Calculated properties

Formula & System & Functional & Remark & Result \\
\hline
thermal ALD recipe for CoSi$_2$ with CoCl$_2$(TMEDA) first, SiHCl$_3$ second and H$_2$ third on (110)-oriented, Co/Si-terminated CoSi$_2$ & doses: 10 Pa for 2 s then 100 Pa for 10 s then 100 Pa for 10 s, with 5 s purges, tmeda: tetramethylethylenediamine & a mean-field microkinetic model on optB88-vdW//rev-vdW-DF2 (worse than guessing on published processes) & this model missed its lab check; growth from the precursor alone may be false; the model has no sink for the precursor's carbon, so any that stays limits growth; some by-products' volatility is assumed; self-limited growth, off the film's composition & net areal density of Co atoms added per cycle at 200 °C 6.2 atoms/nm²; net areal density of Si atoms added per cycle at 200 °C 6.2 atoms/nm² \\
three-step thermal ALD of Co on Co(0001) with Co(EtCp)2, O$_2$ and CH$_3$OH dosed in that order & doses: 10 Pa for 2 s then 100 Pa for 10 s then 100 Pa for 10 s, with 5 s purges & a mean-field microkinetic model on optB88-vdW//rev-vdW-DF2 (worse than guessing on published processes) & this model missed its lab check; the model has no sink for the precursor's carbon, so any that stays limits growth; saturation is unsure, as dense layers rebuild the surface; self-limited growth & net areal density of Co atoms added per cycle at 200 °C 0.93 atoms/nm²; net areal density of Co atoms added per cycle at 300 °C 1.1 atoms/nm²; net areal density of Co atoms added per cycle at 400 °C 0.58 atoms/nm² \\
thermal AB-cycle ALD of CoSi (A = Co$_2$(CO)$_8$, B = SiH$_3$CH$_3$) on Co/Si-terminated CoSi(100) & doses: 10 Pa for 2 s then 100 Pa for 10 s, with 5 s purges & a mean-field microkinetic model on optB88-vdW//rev-vdW-DF2 (worse than guessing on published processes) & this model missed its lab check; growth from the precursor alone may be false; the model has no sink for the precursor's carbon, so any that stays limits growth; saturation is unsure, as dense layers rebuild the surface; unlimited, CVD-like growth from an endless supply of gas, off the film's composition, with solid C favoured; not yet steady & net areal density of Co atoms added per cycle at 200 °C 0.17 atoms/nm²; net areal density of Si atoms added per cycle at 200 °C 0.33 atoms/nm² \\
thermal ALD of CoAl on Al/Co-terminated CoAl(110) from Co(iPr-amd)2, then AlH3(N(CH3)3) & doses: 10 Pa for 2 s then 100 Pa for 10 s, with 5 s purges, iPr-amd: N,N'-diisopropylacetamidinate & a mean-field microkinetic model on optB88-vdW//rev-vdW-DF2 (worse than guessing on published processes) & this model missed its lab check; the precursor already loosens a ligand as it lands; the model has no sink for the precursor's carbon, so any that stays limits growth; the cycles deposit an excess of the co-reactant's metal, with solid AlN favoured; the co-reactant alone keeps depositing its own metal & net areal density of Co atoms added per cycle at 400 °C 0.13 atoms/nm² \\